First-principles data

ErCoGa (Pnma, #62) / DFT-r2SCAN (remark: 4f moments left out) / magnetic moment: 0.00 μB/atom
CoBO₃ (P3̄1c, #163) / DFT-r2SCAN / magnetic moment: 0.00 μB/atom
Cd₃Ga₂As₂Se₂S (Imm2, #44) / DFT-r2SCAN / magnetic moment: 0.00 μB/atom
CsPaO3 (Pm-3m) / DFT-HSE06 / magnetic moment: 0.00 μB/atom
Ga2GeO5 (Pbcm) / DFT-r2SCAN / magnetic moment: 0.00 μB/atom
FeB-type HfSi / DFT-r2SCAN / magnetic moment: 0.00 μB/atom
PaNb₃O₆ (R3̄, #148) / DFT-r2SCAN / magnetic moment: 0.00 μB/atom
Sc₄Zr₂Tc₃Al₃ (P3̄m1, #164) / DFT-r2SCAN / magnetic moment: 0.00 μB/atom